DFT results

According to DFT-r2SCAN, a Zn atom (bonded to 4 O; to 5 O without the defect; 3.71 Å from the defect) at an O vacancy with one H 3.7 Å away (charge +1; as H on metal; the missing O was bonded to 3 In and 2 Zn; the metals nearest to the vacant site are Zn at 2.2 Å, In at 2.2 Å, In at 2.3 Å, In at 2.5 Å and Zn at 2.5 Å) in amorphous multicomponent oxide with In, Ga and Zn cations in a mole ratio of 2:1:3 (remark: such values missed their lab check; a learned potential made the glass; the sign means little, as η is near 1) has a ⁶⁷Zn NQCC (C_Q) of -34.6 MHz and a quadrupole asymmetry parameter η of 0.95.
According to DFT-r2SCAN, a Zn atom (bonded to 3 O; to 4 O without the defect; 1.60 Å from the defect) at an O vacancy with one H 3.1 Å away (charge -1; as H on metal; the missing O was bonded to 1 In, 2 Ga and 1 Zn; the metals nearest to the vacant site are Zn at 1.6 Å, In at 2.0 Å, Ga at 2.3 Å, In at 3.2 Å and Ga at 3.4 Å) in amorphous InGaZnO4 of low density (5.24 g/cm³) (remark: such values missed their lab check; a learned potential made the glass; it may ionize in a larger cell; metals trap two of the electrons, and in HSE06 such forms are almost never as stable as charge +1) has a ⁶⁷Zn NQCC (C_Q) of 18.1 MHz and a quadrupole asymmetry parameter η of 0.23.
According to HSE06 on r2SCAN geometries, a Zn atom (neighbours O at 1.92, 1.93 and 2.06 Å; H at 1.65 Å; nearest metal Zn at 2.92 Å; 1.65 Å from the defect) at interstitial H (charge -1; as H on metal; nearest metals Zn at 1.6 Å, Ga at 1.8 Å, Ga at 2.6 Å, Ga at 3.2 Å and In at 3.2 Å) in amorphous In-Ga-Zn oxide (In:Ga:Zn = 1:2:1) (remark: such values missed their lab check; a learned potential made the glass; usually not the lowest form at this charge; includes a lasting rearrangement of the glass) has a ⁶⁷Zn NQCC (C_Q) of 28.8 MHz and a quadrupole asymmetry parameter η of 0.64.
According to HSE06 on r2SCAN geometries, a Zn atom (bonded to 5 O; 4.00 Å from the defect) at an O vacancy holding one H (charge -1; as H on metal; the missing O was bonded to 1 In, 1 Ga and 2 Zn; nearest metals Zn at 1.5 Å, Ga at 1.7 Å, Zn at 2.0 Å, In at 2.6 Å and Ga at 3.5 Å) in amorphous multicomponent oxide with In, Ga and Zn cations in a mole ratio of 1:3:6 (remark: such values missed their lab check; a learned potential made the glass; metals trap two of the electrons, and in HSE06 such forms are almost never as stable as charge +1) has a ⁶⁷Zn NQCC (C_Q) of 16.6 MHz.